the gas-phase dissociative ionization e⁻ + GeMe3(SiMe3) → GeMe2(SiMe3)⁺ + CH3 + 2 e⁻ was studied in PBE0-D3(BJ)//ωB97X-D3(BJ) (remark: not checked against measurements), where its thermodynamic energy threshold E_thr at 0 K equals 9.20 eV.
the gas-phase ion-pair formation e⁻ + GeH2Et → GeHEt⁺ + H⁻ + e⁻ was studied in PBE0-D3(BJ)//ωB97X-D3(BJ) (remark: not checked against measurements), where its thermodynamic energy threshold E_thr at 0 K equals 9.87 eV.
Within PBE0-D3(BJ)//ωB97X-D3(BJ), the gas-phase dissociative ionization e⁻ + MoH2Cl4 → MoH2Cl3 + Cl⁺ + 2 e⁻ (remark: not checked against measurements; the neutral has a lower form) is found to have a thermodynamic energy threshold E_thr at 0 K of 14.89 eV.
the gas-phase dissociative ionization e⁻ + Si(NHtBu) → Si⁺ + NHtBu + 2 e⁻ was studied in r²SCAN-D4//ωB97X-D3(BJ) (remark: not checked against measurements), where its thermodynamic energy threshold E_thr at 0 K equals 12.37 eV.
the gas-phase dissociative ionization e⁻ + InCl3(thf) → InCl3⁺ + THF + 2 e⁻ (thf: tetrahydrofuran) was studied in B2GP-PLYP-D3(BJ)//ωB97X-D3(BJ) (remark: not checked against measurements), where its thermodynamic energy threshold E_thr at 0 K equals 12.24 eV.
Within r²SCAN-D4//ωB97X-D3(BJ), F⁺ fragment ion production via e⁻ + SiHFCl → SiHCl + F⁺ + 2e⁻ in the gas phase (remark: not checked against measurements) is found to have a thermodynamic energy threshold E_thr at 0 K of 22.92 eV.
dissociative ionization of gas-phase InH₂(OH₂) by electron impact to give InH(OH₂)⁺ + H + 2e⁻ was studied in B2GP-PLYP-D3(BJ)//ωB97X-D3(BJ) (remark: not checked against measurements), where its thermodynamic energy threshold E_thr at 0 K equals 8.56 eV.
the gas-phase dissociative ionization e⁻ + RuCpEt(CO) → RuEt(CO) + Cp⁺ + 2 e⁻ was studied in B2GP-PLYP-D3(BJ)//ωB97X-D3(BJ) (remark: not checked against measurements), where its thermodynamic energy threshold E_thr at 0 K equals 12.60 eV.
Within r²SCAN-D4//ωB97X-D3(BJ), H atom elimination from Ge(O)H₂ upon gas-phase electron capture to leave the Ge(O)H⁻ anion (remark: not checked against measurements) is found to have a thermodynamic energy threshold E_thr at 0 K of 0.73 eV.
the gas-phase dissociative electron attachment e⁻ + Co(MeCp)(CO)2 → Co(CO)2⁻ + MeCp was studied in B2GP-PLYP-D3(BJ)//ωB97X-D3(BJ) (remark: not checked against measurements; the double hybrid and the other functionals disagree; a ground state's spin is unsure), where its thermodynamic energy threshold E_thr at 0 K equals 4.32 eV.
the gas-phase dissociative ionization e⁻ + SiMeF2 → SiF2⁺ + CH3 + 2 e⁻ was studied in B2GP-PLYP-D3(BJ)//ωB97X-D3(BJ) (remark: not checked against measurements), where its thermodynamic energy threshold E_thr at 0 K equals 12.43 eV.
the reaction CClBr₂I(g) + e⁻ → CClBrI⁺(g) + Br⁻(g) + e⁻ was studied in r²SCAN-D4//ωB97X-D3(BJ) (remark: not checked against measurements), where its thermodynamic energy threshold E_thr at 0 K equals 6.45 eV.